Calculated properties

Crystal, Symmetry, Functional, Offset of the lowest direct bandgap above the fundamental bandgap in one-shot GW before excitonic corrections [eV]
Hg2BeTe3, Cmc2_1, G0W0 from r2SCAN, 0.00